DFT results

Task: estimate the harmonic transition-state theory on r2SCAN+rVV10//rev-vdW-DF2 result for NH3(a) → NH2(a) + H(a) on Ru(0001) precovered with 1.3 hexafluoroacetylacetonato ligands/nm² (1.59 nm² cell, hfac: hexafluoroacetylacetonate) (remark: the same calculation in rev-vdW-DF2 missed its lab check on clean surfaces' barriers; any barrier to entering the layer is left out).
Answer: log10 of the probability of reaction per impinging gas molecule at 300 °C, provided the layer does not block it -0.9

Q: What does harmonic transition-state theory on r2SCAN+rVV10//rev-vdW-DF2 give for *IrF2 + *H → *IrF + *HF on Ir(100) (remark: the same calculation in rev-vdW-DF2 missed its lab check on barriers)?
A: The log10 of the forward reaction rate per site in s⁻¹ at unit coverages and 200 °C is 6.8, the log10 of the forward reaction rate per site in s⁻¹ at unit coverages and 300 °C is 7.8, the log10 of the forward reaction rate per site in s⁻¹ at unit coverages and 400 °C is 8.5 and the log10 of the reverse reaction rate per site in s⁻¹ at unit coverages and 300 °C is 5.1.

Q: What does rev-vdW-DF2 give for Pd replacing one Rh atom at a depth of 0.5 Å in Si-terminated RhSi(011) (MnP structure) (b < a < c setting)?
A: The vertical offset of Pd above the highest atoms of the clean substrate is -0.44 Å, the off-site displacement of Pd is 0.09 Å, the minimum Pd–Si interatomic distance is 2.42 Å, the minimum Pd–Rh interatomic distance is 2.79 Å, the Bader charge of the palladium atom is -0.64 e and the greatest distance moved by a host atom is 0.07 Å.

Task: estimate the PBEsol ΔSCF on HSE06 geometries result for a Si atom (bonded to 4 O at 1.53 to 1.69 Å; 1.5 Å from the defect's centre; 8.0 Å into the amorphous SiO2 from the other interface) at an O dangling bond (backed by one Si) (charge -1; 7.5 Å into the amorphous SiO2 from the interface) in a stack of SiO2 on (001) silicon (model 4) (remark: atoms' shifts narrowly missed their lab check; one small model of the interface; the frozen core made Si's shifts 12% too large in test molecules).
Answer: Si 2p core-level shift relative to the same atom in the defect-free structure -2.72 eV, Si 2p ΔBE, initial-state part (with defect minus without, same atom) -2.63 eV and final-state term of ΔEB(Si 2p) relative to the same atom in the defect-free model -0.09 eV

Q: What does r2SCAN with a full core hole give for an O atom (neighbours Zn at 1.96 Å (which has 4 O), In at 2.12 Å (6 O), In at 2.22 Å (6 O), In at 2.32 Å (5 O); 2.15 Å from the defect) at an O vacancy (charge 0; the missing O was bonded to 3 In and 1 Zn; nearest metals In at 1.8 Å, Zn at 2.1 Å, In at 2.3 Å, In at 2.3 Å and Ga at 3.3 Å) in amorphous In-Ga-Zn oxide (In:Ga:Zn = 2:1:1) (remark: such values missed their lab check; a learned potential made the glass)?
A: The O K-edge XANES onset shift (same atom, with defect minus without) is -0.26 eV and the defect-induced shift of the same atom's O K-edge absorption centroid is 0.06 eV.

Q: What does r2SCAN on HSE06 geometries give for the complex formed by substitutional Al on the La site and substitutional Ge on the La site in hexagonal La2O3 (space group P-3m1) (charge 0, spin 1/2, about C1 symmetry, nucleus: Al with 4 O at 1.77 to 1.86 Å, part of the defect, 3.21 Å from the atom with the most spin) (remark: this charge is never the stable one)?
A: The e²qQ/h of ²⁷Al is 10.5 MHz and the net unpaired spin inside the atomic Voronoi polyhedron is 0.005 electrons.

Q: What does PBEsol on r2SCAN geometries give for Hf migration by the vacancy mechanism in RuSi (space group Pm-3m) (on Ru's site, paired with a vacancy of Ru) (remark: not checked against measurements; an upper bound; activation energies built on it missed their lab check)?
A: The Em (3D) is 3.55 eV and the peak energy of the highest impurity–vacancy exchange step, measured from the most strongly bound impurity–vacancy pair is 2.76 eV.

Task: estimate the DFT-r2SCAN result for interstitial O in NiSi2 (space group Fm-3m) (under 1 bar of O2, if no compound forms) (remark: not checked against measurements; beyond the dilute limit, so only a formal value).
Answer: common logarithm of the equilibrium O-to-host atom ratio in solid solution at 100 °C 9.2, common logarithm of the equilibrium O-to-host atom ratio in solid solution at 400 °C 3.3 and common logarithm of the equilibrium O-to-host atom ratio in solid solution at 800 °C 0.6

Q: What does PBE0-D3(BJ)/SMD//B3LYP-D4 give for the aqueous-phase reaction of H2O with GeH2(GeH3)-GeH3 (Ge cluster model) that breaks the Ge-Ge bond (2 additional explicit water molecules, pure water, direct pathway without an adduct, not the lowest path found) (remark: this method missed its lab check; rough, as a constrained structure stands in for a saddle; ωB97M-V's barriers for Ge and SiGe are far above those from measured etch rates)?
A: The Gibbs free energy barrier at 25 °C (largest rise from the reactants or any preceding minimum) is 180.4 kJ/mol.

Q: What does HISS give for interstitial O near the interface of SiO2 on the polar faces of 4H-SiC (a-SiO2 on 4H-SiC(000-1), C face, interface 2, 0.6 Å into the SiO2, neighbours 2 Si at q = 0, 2 Si at q = -2) (remark: one site in one model; includes a wider rearrangement of the stack; its rebonding leaves an atom further out short of a bond; the defect moves or rebonds away from this site; not converged with the cell's size; the same calculation in HSE06 missed its lab check)?
A: The E(0/-2) − EV in terms of the 4H-SiC valence band edge is 3.18 eV.

Task: estimate the ωB97M-V/C-PCM//B3LYP-D4 result for the aqueous reaction HF + Si(OH)3(CH2SiF3) → Si(OH)3(CH3) + SiF4 (undissociated molecules at 1 mol/L in pure water, no explicit solvent) (remark: checked against only a few measurements).
Answer: ΔG at 25 °C -99.5 kJ/mol

Task: estimate the r2SCAN+rVV10 result for the reaction Zn(TMEDA)* + 2 F* → ZnF2(TMEDA)(g) (TMEDA = tetramethylethylenediamine) at the added Zn atom (originally bonded to 5 F) on ZnF2(110) with a single ZnF2 unit added (1.65 nm^2 surface supercell) (remark: not checked against measurements).
Answer: etch product desorption energy 3.19 eV

Q: What does rev-vdW-DF2 give for the reaction Rh(Me-amd)(CO)2* + H* → Rh(CO)2* + HMe-amd* on Rh(111) precovered with 10.2 H per nm² (1.57 nm² cell, HMe-amd: N,N'-dimethylacetamidine, Me-amd: N,N'-dimethylacetamidinate) (remark: the barrier may be far too high, as the path may not begin at the reactant's lowest pose; DFT didn't follow the whole path)?
A: The Rh-N bond length in the transition state (breaking bond) is 3.54 Å, the nitrogen-hydrogen distance in the activated complex (bond being formed) is 1.63 Å, the imaginary frequency of the transition state (magnitude, rigid slab) is 400 cm^-1, the q_Bader(ads) at the TS is -0.23 e and the zero-point energy correction to the forward activation energy is -0.01 eV.

Task: estimate the HISS result for the complex formed by substitutional Fe on the Ga site and a Ga vacancy defect in wurtzite GaN (net spin moment: 5 μB for charge -1, 6 μB for charge -2) (remark: may be a broken-symmetry spin state; the spin is unsure; such values missed their lab check).
Answer: ΔE_rel at q = -1, initial geometry q = -2 0.56 eV, Huang–Rhys factor for lattice relaxation after the charge-state change -2 → -1, evaluated in charge state -1 11, energy of the effective phonon mode at charge -1, 1D configuration coordinate for the -1/-2 transition 43 meV, ΔE_rel at q = -2, initial geometry q = -1 0.58 eV, Huang–Rhys factor for lattice relaxation after the charge-state change -1 → -2, evaluated in charge state -2 11 and energy of the effective phonon mode at charge -2, 1D configuration coordinate for the -1/-2 transition 45 meV

Q: What does HISS + transition-state theory with a kT/h prefactor give for an intact Hf-O bond near the interface of m-HfO2(001) on amorphous SiO2 (0.1 Å into the monoclinic HfO2 from interface 2, total charge 0, reaction: among the atoms of Hf-O + H2, a step that breaks Si-O and H-H and forms Si-H, Si-O and O-H) (remark: one path at one site in one model; a more direct path may be much lower; not checked against measurements)?
A: The log10(kf/s⁻¹) with zero-point energy correction at 125 °C is -17.5, the log10(kf/s⁻¹) with zero-point energy correction at 400 °C is -4.8, the log10 of the ZPE-corrected reverse rate constant in s⁻¹ at 125 °C is 2.4 and the log10 of the ZPE-corrected reverse rate constant in s⁻¹ at 400 °C is 6.9.

Task: estimate the LAK on r2SCAN geometries result for a Ga atom (bonded to 4 O; 3.51 Å from the defect) at an O vacancy (charge +2; the missing O was bonded to 2 In and 1 Ga; nearest metals Ga at 1.8 Å, In at 2.0 Å, In at 2.5 Å, In at 3.4 Å and Zn at 3.5 Å) in amorphous In-Ga-Zn oxide (In:Ga:Zn = 3:1:1) (remark: such values missed their lab check; a learned potential made the glass; includes a lasting rearrangement of the glass).
Answer: ⁷¹Ga quadrupolar coupling constant C_Q -16.5 MHz